Calculated properties

formula & symmetry & method & remark & result \\
\hline
ordered Ba0.25Sr0.75MnO3 & P-6m2 & r²SCAN+U & without scattering by spins & lattice thermal conductivity along a at 300 K by the Boltzmann equation in r2SCAN+U 2.84 W/(m K); lattice thermal conductivity along b at 300 K by the Boltzmann equation in r2SCAN+U 2.84 W/(m K); lattice thermal conductivity along c at 300 K by the Boltzmann equation in r2SCAN+U 3.69 W/(m K); lattice thermal conductivity in its best direction at 300 K by the Boltzmann equation in r2SCAN+U 3.69 W/(m K); mean lattice thermal conductivity with one isotope of each element at 300 K by the Boltzmann equation in r2SCAN+U 3.13 W/(m K) \\
tetragonal spinel Mn2TiO4 & - & r²SCAN+U & without scattering by spins & lattice thermal conductivity along a at 300 K by the Boltzmann equation in r2SCAN+U 6.95 W/(m K); lattice thermal conductivity along b at 300 K by the Boltzmann equation in r2SCAN+U 6.95 W/(m K); lattice thermal conductivity along c at 300 K by the Boltzmann equation in r2SCAN+U 7.30 W/(m K); lattice thermal conductivity in its best direction at 300 K by the Boltzmann equation in r2SCAN+U 7.30 W/(m K); mean lattice thermal conductivity with one isotope of each element at 300 K by the Boltzmann equation in r2SCAN+U 7.08 W/(m K) \\
MnTaO4 & P-1 & r²SCAN+U & without scattering by spins & lattice thermal conductivity along a at 300 K by the Boltzmann equation in r2SCAN+U 8.36 W/(m K); lattice thermal conductivity along b at 300 K by the Boltzmann equation in r2SCAN+U 10.14 W/(m K); lattice thermal conductivity along c at 300 K by the Boltzmann equation in r2SCAN+U 6.64 W/(m K); lattice thermal conductivity in its best direction at 300 K by the Boltzmann equation in r2SCAN+U 11.04 W/(m K); mean lattice thermal conductivity with one isotope of each element at 300 K by the Boltzmann equation in r2SCAN+U 8.51 W/(m K) \\
alpha-Cu(IO3)2 & - & r²SCAN+U & without scattering by spins & lattice thermal conductivity along a at 300 K by the Boltzmann equation in r2SCAN+U 1.80 W/(m K); lattice thermal conductivity along b at 300 K by the Boltzmann equation in r2SCAN+U 1.19 W/(m K); lattice thermal conductivity along c at 300 K by the Boltzmann equation in r2SCAN+U 1.75 W/(m K); lattice thermal conductivity in its best direction at 300 K by the Boltzmann equation in r2SCAN+U 2.17 W/(m K); mean lattice thermal conductivity with one isotope of each element at 300 K by the Boltzmann equation in r2SCAN+U 1.61 W/(m K) \\
rhombohedral perovskite LaCuO3 & - & r²SCAN+U & without scattering by spins & lattice thermal conductivity along a at 300 K by the Boltzmann equation in r2SCAN+U 2.82 W/(m K); lattice thermal conductivity along b at 300 K by the Boltzmann equation in r2SCAN+U 2.82 W/(m K); lattice thermal conductivity along c at 300 K by the Boltzmann equation in r2SCAN+U 3.75 W/(m K); lattice thermal conductivity in its best direction at 300 K by the Boltzmann equation in r2SCAN+U 3.75 W/(m K); mean lattice thermal conductivity with one isotope of each element at 300 K by the Boltzmann equation in r2SCAN+U 3.14 W/(m K) \\
MnFeSiO4 & Pnma & r²SCAN+U & without scattering by spins & lattice thermal conductivity along a at 300 K by the Boltzmann equation in r2SCAN+U 2.31 W/(m K); lattice thermal conductivity along b at 300 K by the Boltzmann equation in r2SCAN+U 4.70 W/(m K); lattice thermal conductivity along c at 300 K by the Boltzmann equation in r2SCAN+U 4.42 W/(m K); lattice thermal conductivity in its best direction at 300 K by the Boltzmann equation in r2SCAN+U 4.70 W/(m K); mean lattice thermal conductivity with one isotope of each element at 300 K by the Boltzmann equation in r2SCAN+U 3.83 W/(m K) \\
Sr3Ga2P4 & C2/c & r²SCAN+U & - & lattice thermal conductivity along a at 300 K by the Boltzmann equation in r2SCAN+U 2.38 W/(m K); lattice thermal conductivity along b at 300 K by the Boltzmann equation in r2SCAN+U 2.46 W/(m K); lattice thermal conductivity along c at 300 K by the Boltzmann equation in r2SCAN+U 2.15 W/(m K); lattice thermal conductivity in its best direction at 300 K by the Boltzmann equation in r2SCAN+U 2.55 W/(m K); free path beyond which half of the heat is carried at 300 K by the Boltzmann equation in r2SCAN+U 47.5 nm; mean lattice thermal conductivity with one isotope of each element at 300 K by the Boltzmann equation in r2SCAN+U 2.34 W/(m K) \\
BaFe(SO4)2 & P-1 & r²SCAN+U & without scattering by spins & lattice thermal conductivity along a at 300 K by the Boltzmann equation in r2SCAN+U 1.71 W/(m K); lattice thermal conductivity along b at 300 K by the Boltzmann equation in r2SCAN+U 1.71 W/(m K); lattice thermal conductivity along c at 300 K by the Boltzmann equation in r2SCAN+U 1.47 W/(m K); lattice thermal conductivity in its best direction at 300 K by the Boltzmann equation in r2SCAN+U 1.79 W/(m K); mean lattice thermal conductivity with one isotope of each element at 300 K by the Boltzmann equation in r2SCAN+U 1.65 W/(m K) \\
VO & Pmmn & r²SCAN+U & without scattering by spins & lattice thermal conductivity along a at 300 K by the Boltzmann equation in r2SCAN+U 73.61 W/(m K); lattice thermal conductivity along b at 300 K by the Boltzmann equation in r2SCAN+U 62.40 W/(m K); lattice thermal conductivity along c at 300 K by the Boltzmann equation in r2SCAN+U 55.67 W/(m K); lattice thermal conductivity in its best direction at 300 K by the Boltzmann equation in r2SCAN+U 73.61 W/(m K); mean lattice thermal conductivity with one isotope of each element at 300 K by the Boltzmann equation in r2SCAN+U 63.94 W/(m K) \\
Bi2MnPdO6 & C2/c & r²SCAN+U & without scattering by spins & lattice thermal conductivity along a at 300 K by the Boltzmann equation in r2SCAN+U 2.76 W/(m K); lattice thermal conductivity along b at 300 K by the Boltzmann equation in r2SCAN+U 2.49 W/(m K); lattice thermal conductivity along c at 300 K by the Boltzmann equation in r2SCAN+U 2.93 W/(m K); lattice thermal conductivity in its best direction at 300 K by the Boltzmann equation in r2SCAN+U 2.93 W/(m K); mean lattice thermal conductivity with one isotope of each element at 300 K by the Boltzmann equation in r2SCAN+U 2.73 W/(m K) \\
Zn2Mo3O8 & P63mc & r²SCAN+U & - & lattice thermal conductivity along a at 300 K by the Boltzmann equation in r2SCAN+U 11.36 W/(m K); lattice thermal conductivity along b at 300 K by the Boltzmann equation in r2SCAN+U 11.36 W/(m K); lattice thermal conductivity along c at 300 K by the Boltzmann equation in r2SCAN+U 7.12 W/(m K); lattice thermal conductivity in its best direction at 300 K by the Boltzmann equation in r2SCAN+U 11.36 W/(m K); free path beyond which half of the heat is carried at 300 K by the Boltzmann equation in r2SCAN+U 72.6 nm; mean lattice thermal conductivity with one isotope of each element at 300 K by the Boltzmann equation in r2SCAN+U 10.17 W/(m K) \\
inverse trirutile Cr2WO6 & - & r²SCAN+U & without scattering by spins & lattice thermal conductivity along a at 300 K by the Boltzmann equation in r2SCAN+U 25.87 W/(m K); lattice thermal conductivity along b at 300 K by the Boltzmann equation in r2SCAN+U 25.87 W/(m K); lattice thermal conductivity along c at 300 K by the Boltzmann equation in r2SCAN+U 28.15 W/(m K); lattice thermal conductivity in its best direction at 300 K by the Boltzmann equation in r2SCAN+U 28.15 W/(m K); mean lattice thermal conductivity with one isotope of each element at 300 K by the Boltzmann equation in r2SCAN+U 27.00 W/(m K) \\
CaVSi2O6 & C2/c & r²SCAN+U & without scattering by spins & lattice thermal conductivity along a at 300 K by the Boltzmann equation in r2SCAN+U 7.03 W/(m K); lattice thermal conductivity along b at 300 K by the Boltzmann equation in r2SCAN+U 6.32 W/(m K); lattice thermal conductivity along c at 300 K by the Boltzmann equation in r2SCAN+U 10.73 W/(m K); lattice thermal conductivity in its best direction at 300 K by the Boltzmann equation in r2SCAN+U 10.87 W/(m K); mean lattice thermal conductivity with one isotope of each element at 300 K by the Boltzmann equation in r2SCAN+U 8.11 W/(m K) \\
Na4CuO3 & Cc & r²SCAN+U & without scattering by spins & lattice thermal conductivity along a at 300 K by the Boltzmann equation in r2SCAN+U 1.01 W/(m K); lattice thermal conductivity along b at 300 K by the Boltzmann equation in r2SCAN+U 1.12 W/(m K); lattice thermal conductivity along c at 300 K by the Boltzmann equation in r2SCAN+U 1.18 W/(m K); lattice thermal conductivity in its best direction at 300 K by the Boltzmann equation in r2SCAN+U 1.20 W/(m K); mean lattice thermal conductivity with one isotope of each element at 300 K by the Boltzmann equation in r2SCAN+U 1.11 W/(m K) \\
BaNiF4 & Cmc21 & r²SCAN+U & without scattering by spins & lattice thermal conductivity along a at 300 K by the Boltzmann equation in r2SCAN+U 1.77 W/(m K); lattice thermal conductivity along b at 300 K by the Boltzmann equation in r2SCAN+U 1.13 W/(m K); lattice thermal conductivity along c at 300 K by the Boltzmann equation in r2SCAN+U 1.59 W/(m K); lattice thermal conductivity in its best direction at 300 K by the Boltzmann equation in r2SCAN+U 1.77 W/(m K); mean lattice thermal conductivity with one isotope of each element at 300 K by the Boltzmann equation in r2SCAN+U 1.50 W/(m K) \\
GaMoO3 & C2/c & r²SCAN+U & without scattering by spins & lattice thermal conductivity along a at 300 K by the Boltzmann equation in r2SCAN+U 15.15 W/(m K); lattice thermal conductivity along b at 300 K by the Boltzmann equation in r2SCAN+U 11.86 W/(m K); lattice thermal conductivity along c at 300 K by the Boltzmann equation in r2SCAN+U 17.55 W/(m K); lattice thermal conductivity in its best direction at 300 K by the Boltzmann equation in r2SCAN+U 17.61 W/(m K); mean lattice thermal conductivity with one isotope of each element at 300 K by the Boltzmann equation in r2SCAN+U 14.80 W/(m K) \\